Pd2GeSe6 [C2/m] was studied in r2SCAN+D3(BJ), where its ⟨d_NN⟩ (Se site, 3-fold coordination) equals 2.530 Å.

Within r2SCAN+rVV10, AlGa3Sn4Se4 [Pm] is found to have a ⟨d_NN⟩ (Se site, 3-fold coordination) of 2.544 Å.